Computed values

* ordered Cd₀.₄Hg₀.₆S₀.₄Se₀.₆ (space group Cm), (100) in-plane biaxial strain of -3.6%, no out-of-plane cell relaxation: HSE computed minimum direct band gap 0.730 eV